According to r2SCAN, an O atom (bonded to 1 In, 2 Ga and 1 Zn; 2.80 Å from the defect) at an O vacancy holding one H (charge +1; as H on metal; the missing O was bonded to 2 Ga and 1 Zn; nearest metals Ga at 1.8 Å, Zn at 2.0 Å, Ga at 2.8 Å, In at 2.9 Å and In at 3.4 Å) in amorphous InGaZnO4 (remark: such values missed their lab check; a learned potential made the glass; includes a lasting rearrangement of the glass) has a nuclear quadrupole coupling constant C_Q of ¹⁷O of 2.69 MHz and a quadrupole asymmetry parameter η of 0.67.